Simulation summary

PrCoGe2(001) surface [#63] by r2SCAN meta-GGA → surface energy γ 1.10 J/m²
Li2LaAlTe4(110) surface [#121] by r2SCAN+rVV10 → surface energy γ 0.42 J/m²
RhZr2Te6(0001) surface [#164] by r2SCAN meta-GGA → surface energy γ 0.06 J/m²
Y2C [P-3m1], (0001) surface by r2SCAN meta-GGA → surface energy γ 0.76 J/m²
Ca2Th3Ge3(10-10) surface [#193] by DFT (PBEsol) → surface energy γ 1.10 J/m²
ordered Sn0.875Ge0.125O2(211) surface [#71] by r2SCAN meta-GGA → surface energy γ 1.58 J/m²
B5C2N5(001) surface [#13] by r2SCAN meta-GGA → surface energy γ 0.05 J/m²
W3NiGa2C [Fd-3m], (100) surface, no spin by r2SCAN meta-GGA → surface energy γ 2.42 J/m²